* gaseous HfCl4(AsH3), name: (arsine)tetrachlorohafnium: binary-encounter-Bethe (BEB) theory on G0W0 levels//ωB97X-D3(BJ) (remark: not checked against measurements) electron-impact ionization rate coefficient (Maxwellian electrons, kT = 2 eV) 4.4e-16 m³/s, electron-impact ionization rate coefficient (Maxwellian electrons, kT = 3 eV) 4.3e-15 m³/s, electron-impact ionization rate coefficient (Maxwellian electrons, kT = 5 eV) 3.1e-14 m³/s, electron-impact ionization rate coefficient (Maxwellian electrons, kT = 10 eV) 1.7e-13 m³/s
* Sr- and W-codoped o-Hf0.5Zr0.5O2 (Pca2₁), Sr at 6.25% and W at 6.25% of the cation sublattice, fully relaxed (zero stress), one Hf14Zr14Sr2W2O64 SQS realization, single ferroelectric domain, Voigt axes 1 ∥ long lattice vector and 3 ∥ P counted from fluorite: r2SCAN+rVV10 (remark: not checked against measurements) piezoelectric constant d33 -3.1 pm/V, piezoelectric constant d31 -4.9 pm/V, piezoelectric constant d32 -2.1 pm/V, piezoelectric constant d15 -3.5 pm/V, piezoelectric constant d24 8.7 pm/V, piezoelectric constant d33,f of a clamped film (along c) -5.22 pm/V